Calculated properties

Task: estimate the LAK with a full core hole on r2SCAN geometries result for an O atom (neighbours Ga at 1.87 Å (which has 5 O), Zn at 1.90 Å (3 O), Ga at 1.92 Å (6 O)) in amorphous Ga-Zn oxide (Ga:Zn = 5:1) (defect-free, quenched sample 4, 1 eV broadening, energy scale calibrated to ZnO's measured peak) (remark: not checked against measurements; a learned potential made the glass).
Answer: σ_peak (O K-edge absorption, 1st of 3 peaks) 1.07 Mb, maximum cross-section σ_max of O K-edge absorption peak 2 of 3 0.67 Mb and absolute height of the 3rd of 3 oxygen K-edge absorption peaks 0.78 Mb

Q: What does HSE06 ΔSCF on r2SCAN geometries give for C on O's site next to Y on Hf's site in monoclinic HfO2 (space group P21/c) (charge +3, on the O site with 3 Hf at 2.04 to 2.14 Å, atom: C with 2 O at 1.29 to 1.30 Å, 1 Hf at 2.27 Å and 1 Y at 2.70 Å, part of the defect) (remark: such values missed their lab check)?
A: The ΔE_B(C 1s) relative to C_i (q = +4) is -3.05 eV.

Task: estimate the harmonic transition-state theory on RPBE//rev-vdW-DF2 result for the reaction Ir(CH2CHCHCH2)(Cp)* → Ir(CH2CHCCH2)(Cp)* + H* on Ir(211) precovered with 7.7 CO per nm² (1.82 nm² cell) (remark: may be too fast, as any rise to the separated fragments isn't counted).
Answer: log₁₀ of the reaction probability per gas-surface collision at 300 °C, without blocking by the layer -17.7

Q: What does binary-encounter-Bethe (BEB) theory on Hartree-Fock orbitals with an ωB97M-V threshold give for gaseous ReF2 (name: rhenium difluoride) (remark: not checked against measurements)?
A: The total electron-impact ionization cross section at 12 eV is 0.208 Å².

Task: estimate the r2SCAN+rVV10//rev-vdW-DF2 result for the elementary step SiH(CH3)3* + * → Si(CH3)3* + H* on Pt(111) (remark: the same calculation in rev-vdW-DF2 missed its lab check; the path may rise further; it probably has a faster way to split; only an estimate, as no saddle converged).
Answer: transition-state energy relative to the adsorbed reactant 0.43 eV and apparent activation energy relative to the gas-phase reactant -0.22 eV

Q: What does RPBE//r2SCAN+rVV10 give for the etch step (*O)SiF3 + SF4(g) → *OSF3 + SiF4(g) (SF4 breaking the last Si-O back bond; once the site has reacted with 2 HF) on amorphous SiO2 with 4.1 OH per nm² (at the Si that starts bonded to F at 1.56, F at 1.57, F at 1.57 and O at 1.60 Å, whose 1.60 Å bond breaks, 1.45 nm² cell) (remark: r2SCAN+rVV10 missed its lab check on barriers; one patch of a glass that a learned potential made; one site of one small amorphous model; the surface is metastable, as it has a lower form)?
A: The reverse barrier height measured from the adsorbed product state is 0.48 eV.

Task: estimate the HISS result for interstitial hydrogen in amorphous indium tin oxide (In:Sn = 9:1) (153-atom sample no. 1, Fermi level at the conduction band minimum, against ½H2) (remark: a learned potential made the glass; the activation energy is too high, to judge by measurements on In-Ga-Zn oxides).
Answer: E_form,min + E_mig (long-range), charge +1 0.03 eV

Q: What does rev-vdW-DF2 give for the band of the Si-H stretch of SiH bonded to two Ge and Si (one mode per cell) at the reacting site after the step Si2H6(g) → Si2H5* + H* (at the two atoms of one dimer (bare Si and bare Si)) on clean Si0.5Ge0.5(001)-2×1 (2.5 nm² cell) (remark: the product may have lower forms)?
A: The harmonic frequency is 2069 cm-1.

Q: What does r2SCAN give for Rh diffusing by the vacancy mechanism in tetragonal MoSi2 (moly disilicide) (space group I4/mmm) (on Mo's site, paired with a vacancy of Mo, rich limits set by the pure elements or spontaneous vacancies, ignoring other compounds) (remark: this method missed its lab check; may not be converged with the cell's size; an upper bound; diffusion in real samples may be far faster)?
A: The diffusion activation energy at the equilibrium vacancy concentration under Mo-rich conditions is 9.89 eV and the diffusion activation energy at the equilibrium vacancy concentration under Si-rich conditions is 8.47 eV.

Q: What does r2SCAN+rVV10 give for polar orthorhombic (Pca21) Hf0.5Zr0.5O2 with Mg on 6.25% of the cation sites and compensating vacancies on 3.12% of the O sites (clamped to the polar phase's (111) plane at 0% biaxial strain, in its own lowest orientation, one quasi-random Hf15Zr15Mg2O62 cell) (remark: not checked against measurements)?
A: The energy above the polar Pca2_1 film is 0.0 meV per formula unit.

Task: estimate the DD-PBE0 on HSE06 geometries result for O_P–Zn_Ga in GaP (gallium(III) phosphide) (charge -1, spin 1/2, about Cs symmetry) (remark: this charge is never the stable one).
Answer: net spin magnetization summed over all Ga sites 0.55 electrons, net spin magnetization summed over all O sites 0.10 electrons, net spin magnetization summed over all P sites 0.33 electrons and net spin magnetization summed over all Zn sites 0.02 electrons

Q: What does r2SCAN ΔSCF on r2SCAN+rVV10 geometries give for an O atom (in ClMoO2; bonded to Mo, and to 2 Co of the surface) of the adsorbed product of the step MoO2Cl2 → MoO2Cl* + Cl* on bare Co(0001) (coverage 1.19 per nm²) (remark: its lab check passed, but had no case like this; the product may have lower forms)?
A: The O 1s core-level binding energy relative to E_F (calibrated against one experimental peak) is 530.32 eV.